Ag1 P1 S1 (space group Pnma, #62), (100) surface plane, 11.8 Å thick film
functional: SevenNet-0 (machine-learned potential)
surface energy σ: 0.1 J m⁻²

Na2BeS2 (space group C2/c), O substituting for S, 1 in 12
functional: HSE06 hybrid DFT
calculated largest energy gap near the Fermi level: 4.245 eV
calculated HOMO-LUMO gap: 4.245 eV